Within rev-vdW-DF2, adsorbed PH2 on the Si-terminated (011) facet of IrSi (axes chosen so that b < a < c) is found to have a shortest bond from adsorbate P to surface Ir of 2.28 Å and a P-H bond length within the adsorbate of 1.42 Å.

Within rev-vdW-DF2, P2 on the (211) surface of iridium (remark: a pose with a barely broken bond is lower; some starts fell apart, so it may be short-lived) is found to have a shortest bond from adsorbate P to surface Ir of 2.29 Å and a P-P bond length within the adsorbate of 2.44 Å.